reaction GeCl3(OCH2CF3)(g) → GeCl2(OCH2CF3)(g) + Cl(g); ωB97M-V//ωB97X-D3(BJ) (remark: not checked against measurements); D_0 3.80 eV
gas-phase dissociation HfCl3(OPh) → HfCl3 + OPh; ωB97M-V//ωB97X-D3(BJ) (remark: not checked against measurements); D_0 4.59 eV
CF3CCH2 + F dissociation channel of the isolated CF3CF=CH2 molecule, parent molecule: 2,3,3,3-tetrafluoropropene; CCSD(T)//ωB97X-D3(BJ) (remark: not checked against measurements); D_0 5.25 eV
the gas-phase dissociation WCl(OH) → W(OH) + Cl; r²SCAN-D4//ωB97X-D3(BJ) (remark: not checked against measurements; a ground state's spin is unsure); D_0 4.86 eV